Relaxed structures from a DFT study of Ge on Si's site near the interface of SiO2 on Si0.5Ge0.5(001) strained to Si

They can include metastable forms and reference structures, such as a clean host or a free molecule. Learned potentials proposed many of the starting structures, and made any amorphous part.

A periodic cell (Ge45H6O69Si88, charge -1, net moment 1 μB), relaxed in r2SCAN:
208
Lattice="10.8886 0 0 0 10.8886 0 0.5626 0.159 30.5215" pbc="T T T"
O 2.868 8.158 0.128
O 8.387 2.664 0.252
Si 4.397 4.145 0.644
Si 1.696 7.088 0.598
Si 3.937 9.318 0.636
Si 1.321 1.247 0.726
Si 7.289 1.543 0.774
Si 7.501 7.35 0.774
Si 9.134 9.1 0.754
Si 9.447 3.781 0.856
Si 2.8 5.394 1.874
Si 8.311 5.491 2.002
Ge 0.138 8.233 1.968
Ge 5.621 8.232 1.952
Si 2.812 10.874 2.007
Ge 5.724 2.799 2.055
Si 8.281 10.815 2.122
Ge 0.109 2.637 2.19
Ge 4.206 6.764 3.314
Ge 4.218 1.386 3.365
Si 1.54 4.083 3.404
Ge 9.713 6.79 3.434
Si 1.494 9.549 3.435
Si 7.027 4.157 3.479
Si 6.884 9.551 3.491
Ge 9.619 1.262 3.567
Si 2.878 8.174 4.743
Si 2.892 2.766 4.791
Ge 5.562 5.429 4.836
Si 8.309 8.193 4.793
Si 8.323 2.767 4.857
Ge 0.173 5.391 4.858
Ge 0.15 10.803 4.933
Ge 5.534 10.891 4.875
Ge 1.559 1.378 6.229
Si 4.198 4.078 6.24
Ge 1.578 6.812 6.218
Ge 6.987 6.82 6.227
Si 4.156 9.502 6.222
Ge 6.971 1.39 6.25
Si 9.666 4.058 6.264
Si 9.613 9.478 6.274
Si 2.873 5.411 7.639
Si 8.303 5.396 7.618
Ge 0.156 8.169 7.638
Ge 5.582 8.21 7.631
Si 2.844 10.841 7.627
Si 8.291 10.855 7.638
Ge 0.164 2.739 7.665
Ge 5.59 2.771 7.655
Ge 4.185 1.35 9.013
Ge 9.653 6.761 9.025
Si 1.52 9.521 9.048
Ge 9.634 1.342 9.062
Si 1.558 4.074 9.052
Si 6.994 4.087 9.059
Ge 4.206 6.801 9.057
Si 6.957 9.542 9.05
Si 2.893 2.74 10.44
Ge 11.042 5.375 10.447
Si 2.862 8.204 10.447
Si 8.309 8.167 10.384
Ge 5.559 10.88 10.441
Si 8.312 2.751 10.468
Ge 5.609 5.407 10.467
Ge 11.027 10.832 10.473
Ge 1.567 1.351 11.846
Ge 1.554 6.769 11.842
Si 9.602 9.467 11.816
Si 4.176 9.562 11.849
Ge 6.927 1.39 11.872
Si 4.227 4.059 11.863
Si 9.671 4.061 11.876
Ge 7.022 6.808 11.856
Si 2.918 5.397 13.248
Ge 10.967 8.105 13.204
Ge 5.605 8.242 13.187
Si 8.23 10.789 13.172
Ge 11.078 2.729 13.257
Si 8.353 5.41 13.274
Si 2.866 10.876 13.306
Ge 5.57 2.786 13.365
Ge 9.615 1.239 14.495
Si 1.464 9.436 14.545
Ge 4.29 6.837 14.605
Si 1.595 4.075 14.657
Si 7.036 4.143 14.726
Si 6.928 9.527 14.676
Ge 4.17 1.382 14.805
Ge 9.651 6.768 14.763
Si 8.379 2.653 15.95
Si 2.824 8.158 15.934
Si 10.94 10.707 15.856
Ge 11.131 5.379 16.113
Ge 5.838 5.697 16.108
Si 8.28 8.225 16.091
Si 3.029 2.979 16.2
Ge 5.613 10.877 16.162
O 1.093 0.856 16.584
Si 10.083 3.58 17.246
Si 4.254 4.576 17.329
Si 3.985 9.581 17.347
Si 7.298 1.171 17.396
Si 1.872 6.576 17.37
Si 9.433 9.767 17.37
Si 0.821 1.983 17.715
O 2.312 2.641 17.699
Ge 6.957 7.164 17.78
O 3.101 5.617 17.88
O 8.401 10.946 17.892
H 3.07 10.522 18.053
O 5.003 3.949 18.635
H 9.64 3.935 18.605
O 6.792 1.984 18.724
O 1.276 7.252 18.735
O 9.961 9.074 18.773
Si 5.348 8.54 18.882
O 0.375 1.194 19.061
Si 6.305 3.375 19.386
O 7.53 4.442 19.439
O 9.618 6.261 19.47
Ge 10.671 7.655 19.495
Si 8.009 5.987 19.657
O 5.931 9.844 19.729
O 4.775 7.517 20.045
Si 10.947 1.237 20.638
O 5.84 3.086 20.893
O 9.353 1.174 20.985
O 11.12 8.109 21.112
O 0.67 2.619 21.184
O 7.756 6.319 21.247
Si 5.653 10.4 21.227
O 4.648 0.772 21.318
O 0.728 10.794 21.297
O 3.257 2.962 21.549
Si 4.585 7.661 21.649
Si 4.715 2.33 21.761
O 7.058 10.892 21.83
O 1.6 4.986 21.898
O 3.056 7.285 22.009
Si 10.967 9.47 21.976
Si 8.607 0.27 22.116
Si 1.779 3.365 22.079
O 4.971 9.184 22.067
O 9.379 9.737 22.191
O 5.528 6.65 22.479
Si 7.029 6.097 22.684
Si 2.332 6.094 22.825
O 7.008 4.537 23.143
O 5.22 2.52 23.292
O 0.804 9.238 23.397
O 8.725 1.015 23.539
O 1.497 2.867 23.588
O 3.465 5.257 23.626
O 1.341 6.718 23.93
O 7.707 6.954 23.883
Si 6.214 3.502 24.118
H 1.957 3.273 24.33
Si 0.668 8.068 24.503
O 10.016 7.742 24.759
Si 8.104 1.223 25.008
O 7.207 2.571 24.988
O 5.349 4.385 25.164
Si 3.924 5.134 25.16
Si 8.584 7.211 25.219
O 7.217 10.803 25.42
O 2.759 4.216 25.824
O 4.045 6.591 25.835
O 1.344 8.547 25.872
O 9.347 1.446 26.015
O 8.732 5.809 26.032
O 7.962 8.362 26.184
O 5.45 8.841 26.205
H 2.802 10.569 26.328
Si 6.896 9.562 26.426
O 0.787 2.682 26.67
Si 4.567 7.673 26.925
Si 2.151 9.421 26.969
Si 2.06 3.565 27.131
Si 10.18 2.233 27.15
O 9.384 3.61 27.492
Si 8.996 5.189 27.508
O 3.286 8.416 27.584
O 3.157 2.62 27.84
O 5.317 4.167 27.921
O 6.932 10.183 27.925
O 5.449 6.845 28.009
O 1.651 4.774 28.107
O 1.126 9.967 28.094
O 10.217 6.036 28.186
O 5.413 1.462 28.253
O 10.364 1.181 28.371
O 7.632 5.355 28.352
Si 4.604 2.833 28.529
Si 6.046 5.458 28.608
Si 6.181 0.24 29.009
Si 0.604 5.539 29.071
Si 11.029 10.77 29.099
O 9.918 9.746 29.691
O 1.423 6.735 29.783
O 5.114 10.22 29.823
H 7.757 7.279 29.864
O 7.269 0.926 29.975
O 4.45 3.137 30.111
O 10.916 4.478 30.129
H 2.454 2.291 30.232
O 5.757 5.396 30.205
O 0.939 0.354 30.413

A periodic cell (Ge45H6O69Si88), relaxed in r2SCAN:
208
Lattice="10.8886 0 0 0 10.8886 0 0.5626 0.159 30.5215" pbc="T T T"
O 2.868 8.151 0.132
O 8.379 2.665 0.258
Si 4.384 4.142 0.633
Si 1.694 7.081 0.589
Si 3.939 9.313 0.622
Si 1.31 1.221 0.693
Si 9.135 9.091 0.739
Si 7.281 1.54 0.763
Si 7.501 7.337 0.758
Si 9.448 3.775 0.851
Si 2.797 5.391 1.872
Ge 5.623 8.22 1.938
Ge 5.713 2.791 2.042
Si 8.311 5.487 1.999
Ge 0.137 8.224 1.958
Si 2.809 10.868 1.995
Si 8.28 10.812 2.108
Ge 0.115 2.621 2.172
Ge 4.21 6.755 3.301
Ge 4.218 1.376 3.353
Si 1.538 4.072 3.394
Ge 9.717 6.782 3.425
Si 1.492 9.542 3.424
Ge 9.627 1.249 3.549
Si 7.018 4.146 3.467
Si 6.885 9.544 3.477
Si 2.882 8.165 4.733
Si 8.327 2.75 4.843
Si 2.895 2.754 4.784
Ge 0.176 5.386 4.847
Ge 5.559 5.423 4.826
Si 8.313 8.184 4.788
Ge 0.15 10.795 4.925
Ge 5.537 10.888 4.862
Ge 1.555 1.37 6.215
Ge 6.973 1.38 6.239
Si 4.203 4.071 6.233
Si 9.669 4.052 6.246
Ge 1.58 6.803 6.205
Ge 6.981 6.814 6.21
Si 4.161 9.498 6.207
Si 9.621 9.469 6.27
Ge 5.598 2.76 7.65
Si 2.879 5.41 7.636
Si 8.307 5.397 7.602
Ge 0.165 8.153 7.636
Ge 5.584 8.202 7.619
Si 2.848 10.84 7.614
Si 8.3 10.852 7.638
Ge 0.168 2.731 7.654
Ge 4.192 1.339 8.999
Si 1.558 4.066 9.044
Si 6.999 4.088 9.047
Ge 9.664 6.742 9.015
Ge 4.217 6.799 9.049
Si 1.527 9.516 9.039
Si 6.958 9.529 9.041
Ge 9.649 1.336 9.056
Si 2.901 2.726 10.429
Ge 11.04 5.358 10.447
Si 8.318 8.149 10.371
Si 2.872 8.198 10.445
Ge 5.561 10.874 10.433
Si 8.324 2.75 10.456
Ge 5.618 5.41 10.46
Ge 11.044 10.834 10.468
Ge 6.921 1.403 11.841
Si 4.232 4.058 11.843
Ge 1.543 6.768 11.823
Si 9.605 9.469 11.79
Ge 1.585 1.344 11.851
Si 9.688 4.033 11.891
Ge 7.042 6.792 11.853
Si 4.191 9.557 11.857
Si 8.233 10.811 13.127
Si 2.905 5.388 13.22
Ge 10.962 8.108 13.186
Ge 5.636 8.233 13.18
Ge 11.096 2.694 13.287
Ge 5.576 2.786 13.348
Si 8.361 5.383 13.284
Si 2.89 10.882 13.325
Ge 9.614 1.194 14.507
Ge 4.303 6.807 14.545
Si 1.476 9.416 14.531
Si 6.952 9.566 14.641
Si 1.619 4.062 14.664
Si 7.052 4.09 14.736
Ge 9.677 6.745 14.743
Ge 4.207 1.405 14.824
Si 2.859 8.129 15.871
Si 10.944 10.656 15.879
Si 8.409 2.602 15.986
Si 8.314 8.248 16.023
Ge 11.166 5.383 16.103
Ge 5.803 5.652 16.059
Si 3.051 2.989 16.245
Ge 5.661 10.892 16.177
O 1.015 0.901 16.556
Si 10.089 3.619 17.249
Si 3.852 9.72 17.234
Si 4.257 4.599 17.393
Si 1.88 6.622 17.357
Si 9.492 9.657 17.439
Si 7.377 1.113 17.487
Ge 6.66 7.435 17.515
Si 0.793 2.003 17.724
O 2.305 2.613 17.711
H 2.871 10.722 17.715
O 3.091 5.649 17.917
O 8.453 10.835 18.002
H 9.621 3.996 18.59
O 1.189 7.449 18.559
O 5.096 3.995 18.655
O 6.882 2.018 18.753
Si 5.127 8.743 18.825
O 11.225 1.192 19.053
O 7.255 7.043 19.197
Ge 10.486 7.951 19.163
Si 6.397 3.419 19.431
O 9.713 6.341 19.414
O 7.621 4.484 19.498
O 5.849 9.974 19.649
Si 8.205 5.965 19.91
O 4.585 7.695 19.953
Si 10.962 1.379 20.641
O 11.034 8.419 20.782
O 5.897 3.085 20.919
O 9.373 1.356 21.008
O 0.728 2.788 21.037
Si 5.674 10.471 21.189
O 4.618 0.796 21.34
O 0.738 10.983 21.378
O 3.305 3.035 21.515
O 8.158 6.09 21.532
Si 4.668 7.706 21.576
O 7.08 0.151 21.7
Si 4.734 2.357 21.77
O 1.706 5.098 21.84
Si 10.942 9.59 21.874
Si 1.824 3.476 22
O 5.145 9.192 22.039
Si 8.604 0.413 22.093
O 3.174 7.376 22.091
O 5.689 6.61 22.178
O 9.365 9.88 22.154
Si 7.098 6.048 22.749
Si 2.417 6.161 22.828
O 5.201 2.507 23.316
O 6.959 4.522 23.278
O 0.768 9.181 23.258
O 8.657 1.112 23.541
O 1.463 2.951 23.483
O 3.538 5.299 23.624
O 1.384 6.733 23.924
O 7.572 6.973 23.996
Si 6.157 3.467 24.206
H 1.887 3.333 24.259
Si 0.637 8.074 24.423
O 9.987 7.713 24.678
Si 8.07 1.223 25.033
O 7.131 2.536 25.096
Si 3.891 5.13 25.18
Si 8.576 7.216 25.242
O 5.267 4.31 25.258
O 7.229 10.763 25.406
O 2.666 4.249 25.786
O 1.285 8.624 25.786
O 4.036 6.578 25.863
O 9.322 1.437 26.035
O 8.76 5.809 26.041
O 8.008 8.365 26.245
O 5.469 8.819 26.22
H 2.773 10.608 26.297
Si 6.912 9.546 26.436
O 0.755 2.674 26.677
Si 4.545 7.681 26.932
Si 2.111 9.449 26.905
Si 2.026 3.571 27.107
Si 10.151 2.232 27.164
O 9.361 3.611 27.521
Si 8.983 5.193 27.52
O 3.243 8.441 27.529
O 3.151 2.643 27.799
O 5.308 4.184 27.943
O 6.928 10.2 27.924
O 1.634 4.769 28.106
O 5.399 6.868 28.057
O 1.092 9.973 28.053
O 10.197 6.036 28.22
O 5.393 1.475 28.263
O 7.611 5.387 28.346
O 10.339 1.187 28.396
Si 4.582 2.849 28.518
Si 6.028 5.48 28.619
Si 6.168 0.25 28.998
Si 0.597 5.535 29.071
Si 11.011 10.759 29.079
O 9.906 9.728 29.679
O 1.423 6.731 29.782
H 7.763 7.271 29.849
O 5.108 10.221 29.816
O 7.257 0.925 29.975
O 4.407 3.149 30.105
O 10.932 4.473 30.144
H 2.434 2.254 30.186
O 5.763 5.397 30.224
O 0.932 0.309 30.406

A periodic cell (Ge45H6O69Si88), relaxed in r2SCAN:
208
Lattice="10.8886 0 0 0 10.8886 0 0.5626 0.159 30.5215" pbc="T T T"
O 2.867 8.149 0.14
O 8.384 2.657 0.258
Si 4.397 4.137 0.633
Si 1.694 7.075 0.59
Si 3.939 9.311 0.628
Si 1.315 1.237 0.715
Si 9.139 9.091 0.748
Si 7.286 1.532 0.766
Si 9.448 3.776 0.845
Si 7.501 7.339 0.762
Si 2.802 5.386 1.872
Ge 5.623 8.221 1.946
Ge 5.722 2.789 2.049
Si 8.312 5.487 2
Ge 0.14 8.22 1.966
Si 2.812 10.869 2.002
Si 8.283 10.81 2.12
Ge 0.111 2.634 2.183
Ge 4.209 6.755 3.308
Ge 4.22 1.378 3.36
Si 1.538 4.079 3.404
Ge 9.715 6.781 3.431
Si 1.492 9.543 3.43
Si 7.022 4.149 3.475
Si 6.883 9.544 3.488
Ge 9.626 1.256 3.559
Si 2.88 8.166 4.743
Si 2.893 2.756 4.792
Ge 5.56 5.424 4.834
Si 8.31 8.183 4.798
Si 8.326 2.755 4.856
Ge 0.174 5.39 4.857
Ge 0.15 10.8 4.931
Ge 5.534 10.889 4.872
Ge 1.553 1.373 6.227
Ge 6.967 1.386 6.248
Si 4.199 4.075 6.24
Ge 1.574 6.81 6.217
Ge 6.979 6.814 6.225
Si 4.158 9.501 6.22
Si 9.667 4.057 6.26
Si 9.616 9.476 6.275
Si 2.875 5.415 7.643
Si 8.305 5.398 7.623
Ge 0.155 8.163 7.645
Ge 5.581 8.204 7.635
Si 2.844 10.844 7.63
Si 8.293 10.858 7.644
Ge 0.164 2.734 7.668
Ge 5.59 2.765 7.66
Ge 4.187 1.348 9.018
Ge 9.657 6.757 9.032
Ge 9.638 1.34 9.068
Si 1.553 4.074 9.054
Si 6.989 4.087 9.064
Ge 4.21 6.799 9.062
Si 1.516 9.522 9.053
Si 6.954 9.541 9.053
Si 2.892 2.737 10.445
Si 8.308 8.163 10.391
Si 8.311 2.746 10.476
Ge 5.608 5.411 10.477
Ge 11.041 5.374 10.455
Si 2.861 8.2 10.454
Ge 11.028 10.836 10.482
Ge 5.559 10.883 10.45
Ge 1.546 6.772 11.849
Si 9.6 9.47 11.82
Ge 1.564 1.355 11.856
Ge 6.921 1.393 11.879
Si 4.225 4.061 11.869
Si 9.671 4.059 11.885
Ge 7.019 6.81 11.865
Si 4.179 9.561 11.859
Ge 10.962 8.105 13.214
Ge 5.603 8.238 13.2
Si 8.226 10.793 13.179
Ge 11.075 2.724 13.273
Si 2.915 5.403 13.258
Si 8.354 5.413 13.284
Si 2.867 10.88 13.315
Ge 5.567 2.786 13.374
Ge 9.611 1.237 14.507
Ge 4.29 6.834 14.617
Si 1.462 9.436 14.551
Si 1.592 4.077 14.666
Si 7.033 4.144 14.734
Si 6.926 9.528 14.683
Ge 4.171 1.381 14.814
Ge 9.65 6.769 14.773
Si 2.822 8.156 15.941
Si 10.942 10.71 15.868
Si 8.376 2.653 15.96
Ge 11.127 5.377 16.125
Ge 5.837 5.696 16.121
Si 8.28 8.226 16.101
Si 3.027 2.977 16.21
Ge 5.61 10.874 16.172
O 1.095 0.869 16.578
Si 10.081 3.579 17.259
Si 4.252 4.573 17.342
Si 7.295 1.17 17.407
Si 1.868 6.578 17.38
Si 3.981 9.58 17.355
Si 9.436 9.767 17.384
Si 0.82 1.982 17.726
O 2.31 2.644 17.706
Ge 6.956 7.167 17.79
O 3.097 5.616 17.878
O 8.4 10.945 17.891
H 3.059 10.526 18.045
O 5.001 3.946 18.644
H 9.633 3.939 18.615
O 6.787 1.983 18.728
O 1.273 7.257 18.738
O 9.963 9.072 18.779
Si 5.344 8.541 18.893
O 0.371 1.18 19.059
Si 6.304 3.373 19.397
O 7.527 4.442 19.432
O 9.617 6.261 19.463
Ge 10.67 7.654 19.51
Si 8.011 5.983 19.664
O 5.927 9.846 19.729
O 4.774 7.512 20.046
Si 10.95 1.229 20.642
O 5.844 3.084 20.902
O 9.356 1.167 20.986
O 11.121 8.103 21.123
O 0.677 2.614 21.171
O 7.758 6.314 21.249
Si 5.653 10.398 21.234
O 4.651 0.771 21.323
O 0.732 10.786 21.299
O 3.261 2.963 21.546
Si 4.584 7.656 21.654
Si 4.715 2.328 21.769
O 7.062 10.885 21.83
O 1.597 4.981 21.901
O 3.055 7.278 22.009
Si 10.971 9.467 21.988
Si 8.61 0.265 22.12
Si 1.78 3.36 22.076
O 4.971 9.179 22.067
O 9.383 9.733 22.198
O 5.529 6.644 22.477
Si 7.029 6.092 22.688
Si 2.333 6.086 22.828
O 7.011 4.531 23.146
O 5.219 2.518 23.3
O 0.808 9.233 23.407
O 8.725 1.014 23.541
O 1.496 2.853 23.581
O 3.469 5.25 23.625
O 1.349 6.712 23.937
O 7.709 6.951 23.882
Si 6.217 3.499 24.123
H 1.96 3.253 24.324
Si 0.671 8.059 24.51
O 10.019 7.728 24.762
Si 8.102 1.217 25.009
O 7.208 2.567 24.994
O 5.354 4.385 25.169
Si 3.926 5.127 25.159
Si 8.585 7.203 25.218
O 7.215 10.796 25.419
O 2.763 4.202 25.822
O 4.039 6.582 25.84
O 1.341 8.537 25.883
O 9.344 1.433 26.022
O 8.726 5.8 26.032
O 7.964 8.354 26.184
O 5.45 8.832 26.203
H 2.8 10.564 26.33
Si 6.897 9.552 26.419
O 0.786 2.671 26.671
Si 4.566 7.667 26.923
Si 2.153 9.414 26.971
Si 10.18 2.224 27.149
Si 2.061 3.553 27.124
O 9.386 3.601 27.498
Si 8.993 5.18 27.504
O 3.291 8.413 27.589
O 3.154 2.609 27.843
O 5.316 4.159 27.924
O 6.933 10.171 27.923
O 5.449 6.84 28.012
O 1.654 4.763 28.104
O 1.133 9.959 28.105
O 10.214 6.027 28.187
O 5.416 1.456 28.256
O 10.365 1.176 28.378
O 7.634 5.346 28.358
Si 4.602 2.824 28.525
Si 6.046 5.452 28.603
Si 6.182 0.229 29
Si 0.605 5.529 29.059
Si 11.028 10.762 29.096
O 9.915 9.735 29.69
O 1.422 6.725 29.781
O 5.115 10.213 29.821
H 7.761 7.27 29.853
O 7.27 0.907 29.978
O 4.446 3.126 30.111
O 10.922 4.471 30.128
H 2.446 2.275 30.217
O 5.759 5.39 30.205
O 0.927 0.336 30.426

A periodic cell (Ge45H6O69Si88), relaxed in r2SCAN:
208
Lattice="10.8886 0 0 0 10.8886 0 0.5626 0.159 30.5215" pbc="T T T"
O 2.873 8.155 0.131
O 8.382 2.663 0.248
Si 4.402 4.139 0.605
Si 1.699 7.08 0.573
Si 3.949 9.315 0.609
Si 1.311 1.239 0.687
Si 7.29 1.53 0.746
Si 9.139 9.09 0.735
Si 9.438 3.786 0.841
Si 7.498 7.341 0.753
Si 2.807 5.39 1.851
Ge 0.141 8.22 1.95
Ge 5.622 8.225 1.937
Ge 5.719 2.788 2.025
Si 8.302 5.491 1.996
Si 2.814 10.877 1.975
Si 8.285 10.813 2.105
Ge 0.113 2.638 2.162
Ge 4.217 1.382 3.34
Ge 4.205 6.76 3.295
Si 1.539 4.084 3.383
Ge 9.713 6.785 3.418
Si 1.494 9.551 3.406
Ge 9.627 1.263 3.541
Si 7.011 4.149 3.46
Si 6.883 9.55 3.474
Si 2.876 8.177 4.727
Si 2.891 2.761 4.773
Si 8.322 2.76 4.839
Ge 0.172 5.392 4.841
Ge 5.552 5.427 4.819
Si 8.308 8.187 4.783
Ge 0.151 10.805 4.909
Ge 5.531 10.895 4.856
Ge 1.551 1.377 6.208
Ge 6.963 1.392 6.233
Si 4.192 4.079 6.224
Si 9.663 4.062 6.246
Ge 1.565 6.821 6.2
Ge 6.973 6.817 6.207
Si 4.156 9.509 6.206
Si 9.615 9.485 6.254
Ge 0.161 2.735 7.65
Ge 5.584 2.77 7.645
Si 2.868 5.426 7.62
Si 8.297 5.403 7.609
Ge 0.143 8.171 7.63
Ge 5.58 8.21 7.618
Si 2.841 10.853 7.616
Si 8.293 10.864 7.625
Ge 4.179 1.359 9.008
Si 1.543 4.09 9.027
Ge 4.207 6.803 9.042
Ge 9.635 6.773 9.02
Si 1.511 9.525 9.033
Si 6.955 9.547 9.034
Ge 9.635 1.342 9.053
Si 6.982 4.088 9.052
Si 2.888 2.772 10.423
Ge 11.022 5.384 10.427
Si 2.855 8.201 10.432
Si 8.287 8.171 10.396
Ge 5.563 10.888 10.427
Si 8.304 2.745 10.461
Ge 5.602 5.416 10.463
Ge 11.023 10.834 10.467
Ge 1.557 1.387 11.812
Ge 1.535 6.767 11.82
Si 9.599 9.47 11.817
Si 4.183 9.56 11.824
Ge 6.919 1.39 11.868
Si 4.221 4.081 11.87
Si 9.651 4.082 11.862
Ge 6.984 6.817 11.875
Ge 11.044 2.733 13.234
Ge 10.975 8.096 13.202
Ge 5.551 8.231 13.224
Si 8.224 10.791 13.175
Si 2.896 10.926 13.237
Si 2.899 5.429 13.257
Si 8.33 5.414 13.284
Ge 5.575 2.801 13.361
Si 1.471 9.525 14.44
Ge 9.581 1.282 14.494
Si 1.621 4.024 14.631
Ge 4.197 6.869 14.69
Si 6.941 9.488 14.668
Ge 4.209 1.363 14.787
Si 6.995 4.169 14.758
Ge 9.617 6.792 14.766
Si 10.933 10.731 15.778
Si 2.837 8.414 15.942
Si 8.315 2.642 15.981
Ge 10.955 5.175 16.028
Ge 5.783 5.726 16.148
Si 8.255 8.202 16.136
Ge 5.676 10.874 16.135
Si 3.032 2.915 16.196
O 1.117 0.812 16.563
O 1.798 7.697 17.073
Si 10.042 3.437 17.307
Si 9.523 9.728 17.32
Si 7.326 1.108 17.422
Si 4.275 4.477 17.353
Si 1.7 6.144 17.368
Si 4.078 9.69 17.39
Si 0.834 1.887 17.74
O 2.292 2.617 17.683
Ge 6.972 7.102 17.836
O 3.047 5.495 17.923
O 8.481 10.92 17.851
H 3.198 10.671 18.083
O 10.292 8.989 18.518
O 5.01 3.837 18.644
H 9.729 3.964 18.643
O 6.774 1.867 18.756
Si 5.391 8.536 18.906
O 0.442 1.105 19.089
O 7.569 4.325 19.311
Si 6.334 3.287 19.402
O 9.615 6.306 19.461
Si 8.084 5.847 19.657
O 5.957 9.852 19.721
O 4.769 7.527 20.047
Ge 9.477 8.203 20.006
Si 11.04 1.241 20.679
O 5.903 3.075 20.93
O 9.443 1.179 21.011
O 0.747 2.677 21.085
O 11.002 8.301 21.067
O 7.728 6.037 21.246
Si 5.755 10.377 21.248
O 4.757 0.753 21.364
O 0.86 10.889 21.438
O 3.323 2.93 21.563
Si 4.631 7.655 21.667
Si 4.78 2.308 21.809
O 1.7 5.003 21.825
O 7.191 10.816 21.799
Si 1.838 3.386 22.034
O 3.096 7.319 22.039
O 5.078 9.159 22.083
Si 11.082 9.54 22.081
Si 8.682 0.354 22.196
O 5.556 6.607 22.465
O 9.563 9.944 22.544
Si 7.037 6.008 22.7
Si 2.369 6.098 22.806
O 7.003 4.492 23.275
O 5.248 2.488 23.351
O 0.998 9.197 23.445
O 8.577 1.269 23.518
O 1.481 2.901 23.532
O 3.497 5.257 23.614
O 7.752 6.93 23.831
O 1.354 6.651 23.927
Si 6.183 3.478 24.233
H 1.913 3.304 24.292
Si 0.722 8.018 24.509
O 10.049 7.747 24.712
Si 8.063 1.267 25.041
O 7.119 2.573 25.193
O 5.285 4.371 25.237
Si 3.886 5.151 25.165
Si 8.621 7.203 25.166
O 7.246 10.782 25.383
O 2.692 4.254 25.808
O 4.013 6.607 25.842
O 1.346 8.424 25.934
O 9.347 1.433 26.015
O 8.767 5.803 25.996
O 7.984 8.341 26.142
O 5.472 8.827 26.185
H 2.742 10.526 26.258
Si 6.923 9.542 26.385
O 0.791 2.657 26.672
Si 4.576 7.68 26.918
Si 2.144 9.384 26.959
Si 10.18 2.223 27.143
Si 2.057 3.554 27.114
O 9.398 3.608 27.489
Si 9.015 5.19 27.473
O 3.324 8.449 27.604
O 3.187 2.618 27.788
O 5.36 4.15 27.923
O 6.956 10.17 27.891
O 5.455 6.838 28.001
O 1.665 4.73 28.14
O 1.134 9.956 28.094
O 5.425 1.448 28.25
O 10.239 6.034 28.157
O 7.658 5.374 28.331
O 10.36 1.173 28.375
Si 4.62 2.824 28.501
Si 6.071 5.457 28.586
Si 6.203 0.219 28.974
Si 0.61 5.536 29.051
Si 11.026 10.756 29.081
O 9.913 9.728 29.678
O 1.432 6.736 29.762
H 7.759 7.272 29.845
O 5.144 10.197 29.803
O 7.288 0.898 29.957
O 4.434 3.134 30.087
O 10.904 4.508 30.136
H 2.432 2.271 30.176
O 5.783 5.388 30.192
O 0.92 0.326 30.418
